| compound | case | functional | remark | normal component of the 2D stress tensor along armchair (tension-positive convention) [N/m] | σ_2D along the zigzag direction (tensile > 0) [N/m] |
|---|---|---|---|---|---|
| SnS-type GeS monolayer | at +4% biaxial strain, relaxed from a polar start | r²SCAN+rVV10 | not checked against measurements | 1.14 | 2.30 |
| an SnS-type monolayer of GeSe | at -2% strain along the zigzag axis with the other axis held, relaxed from a polar start | DFT (PBEsol) | not checked against measurements | -0.53 | -1.25 |
| one-monolayer-thick SnS nanosheet adopting the SnS structure type | at +2% biaxial strain, relaxed from a polar start | DFT (r2SCAN) | not checked against measurements | 0.53 | 1.02 |
| SnS-type SnSe monolayer | at -2% strain along the zigzag axis with the other axis held, relaxed from a polar start | DFT (r2SCAN) | not checked against measurements | -0.39 | -0.82 |